Formula; Space group; System; Theory; Remark; Result
LiNi₂Au₉; P-3m1; on the lattice of LiPd2Au9; HISS; doubtful: the average over energy may be far from the value at the Fermi level itself, and can even change the other way; density of states within about 0.4 eV of the Fermi energy 0.299 states/eV per atom
Cu₂AlGa₃O₈; R-3m; -; MACE-MPA-0 (machine-learned potential); without LO-TO splitting; highest Γ-point phonon frequency 604 cm-1
Hf₂VN₃; Immm; -; GGA-PBEsol; without LO-TO splitting; highest Γ-point phonon frequency 576 cm-1
TaZnBi; I4/mmm; -; r²SCAN+D3(BJ)+SOC; -; density of states within about 0.2 eV of the Fermi energy 0.322 states/eV per atom